{"compound": "MgCdSnGeO6", "space_group": "R3", "system": "+3% biaxial strain in the (0001) plane, other dimensions held", "method": "PBE0@PBE", "calculated bandgap energy [eV]": 3.4}
{"compound": "SeTeZn2", "space_group": "P-6m2, no. 187", "method": "revPBE", "calculated bandgap energy [eV]": 0.0, "experiment": "ZnSe0.5Te0.5 (alloy, F-43m): band gap 2.12 eV"}
{"compound": "RbKAs2F12", "space_group": "P-1", "system": "+0.8% biaxial strain in the (001) plane", "method": "HSE06@PBE", "calculated bandgap energy [eV]": 7.8}
{"compound": "rocksalt PbSe", "method": "LDA", "remark": "doubtful: the gap is so narrow that the bands may be crossed or inverted", "calculated bandgap energy [eV]": 0.1, "experiment": "band gap 0.28 eV (direct)"}
{"compound": "IPTa", "space_group": "P-6m2, no. 187", "system": "P-6m2 ordering, 30% unlike pairs", "method": "PBE+D3(BJ)", "calculated bandgap energy [eV]": 0.0}
{"compound": "AlAsO4", "space_group": "I-4, no. 82", "system": "in the unit cell of AlPO4", "method": "PBE0@PBE", "calculated bandgap energy [eV]": 7.1}
{"compound": "RuCo2NiSi8", "space_group": "P4/mmm", "method": "r²SCAN", "calculated bandgap energy [eV]": 0.0}
{"compound": "In2Pd8Se", "space_group": "P4/mmm, no. 123", "method": "LDA", "calculated bandgap energy [eV]": 0.0}
{"compound": "AlAs2Ga", "space_group": "Pmc2_1, no. 26", "method": "GW (G0W0 from PBE)", "calculated bandgap energy [eV]": 1.8}
{"compound": "C6HfTa5", "space_group": "C2/m, no. 12", "system": "shear strain of +2.25% between the [010] and [001] directions", "method": "PBE", "calculated bandgap energy [eV]": 0.0}
{"compound": "GeSi3", "space_group": "P3m1, no. 156", "system": "(0001) in-plane biaxial strain of -1.5%", "method": "GW (G0W0 from PBE)", "calculated bandgap energy [eV]": 0.9}
{"compound": "Al5BN6", "space_group": "P3m1, no. 156", "system": "under an applied pressure of 5 GPa", "method": "PBEsol", "calculated bandgap energy [eV]": 4.3}
{"compound": "As8Ge3Sn3", "space_group": "R-3m, no. 166", "method": "HSE06", "calculated bandgap energy [eV]": 0.0}
{"compound": "orthorhombic Ca2Si", "method": "PW91", "calculated bandgap energy [eV]": 0.2, "experiment": "band gap 0.9 eV (298 K, from conductivity slope or optical absorption edge, not stated which)"}
{"compound": "CrTe2", "system": "sheet", "method": "HSE06", "remark": "not the ground state", "calculated bandgap energy [eV]": 0.0}
{"compound": "HfO8TiZr2", "space_group": "Pmm2, no. 25", "method": "PBEsol+U", "calculated bandgap energy [eV]": 3.2}